crystal  space group  theory  result
rhombohedral Mo2WSe2S4  #160  HSE06+D3  V/N 17 A^3/atom
monoclinic Ti2LaSrO5N  #7  r2SCAN meta-GGA  modulus of rigidity (G) 89 GPa; elastic modulus (E) 228 GPa
triclinic La3Mg2Nb3O14 (lanthanum magnesium niobium oxide)  #1  HSE06 hybrid DFT  theoretical band gap 4.7 eV
orthorhombic Hf4V2O13 (hafnium vanadium oxide)  #46  r²SCAN+U  formation energy per atom -3.2 eV per atom